DFT results

Within r²SCAN, rhombohedral lithium scandium aluminum selenide Li4Sc3AlSe8 in R-3m, rhombohedral is found to have an effective mass of conduction electrons within the a–b plane of 0.30 m₀ and an electron effective mass along c of 5.8 m₀.

monoclinic NH4Sc(NH3)F4 in C2, monoclinic was studied in r2SCAN+rVV10, where its electron m* at 2° relative to the c axis equals 3.3 m₀, its electron eff. mass (2° off the (100) normal) equals 11 m₀ and its effective mass of electrons along the crystallographic b axis equals 19 m₀.

orthorhombic Mo2O4(P2O7) in Pnma, orthorhombic was studied in r²SCAN, where its effective mass of electrons along the crystallographic b axis equals 1.4 m₀ and its electron effective mass m_e* along the a direction equals 9.2 m₀.

Am3TaO6 in P21/c was studied in r²SCAN, where its conduction-band effective mass at 9° from the normal to the (001) plane equals 11 m₀, its effective mass of electrons along the crystallographic b axis equals 11 m₀ and its electron mass 9° off the a-axis equals 19 m₀.

trigonal cesium indium bromide CsIn3Br8 in P-3m1, trigonal was studied in r2SCAN+rVV10, where its effective mass of conduction electrons within the a–b plane equals 0.32 m₀ and its electron effective mass along c equals 1.6 m₀.

monoclinic cesium sodium uranium selenide Cs2Na2USe4 in C2/m, monoclinic was studied in r2SCAN+rVV10, where its electron effective mass at 22° from [101] equals 37 m₀ and its effective mass of electrons along the crystallographic b axis equals 38 m₀.

Within r2SCAN+U, monoclinic KVO2Cl in P21/m, monoclinic is found to have an effective mass of electrons along the crystallographic b axis of 1.6 m₀, an electron effective mass along c of 7.1 m₀ and a conduction-band effective mass along the bc-plane normal of 19 m₀.

Within r²SCAN, trigonal LuCuSeS in P3m1, trigonal is found to have an effective mass of conduction electrons within the a–b plane of 0.53 m₀ and an electron effective mass along c of 13 m₀.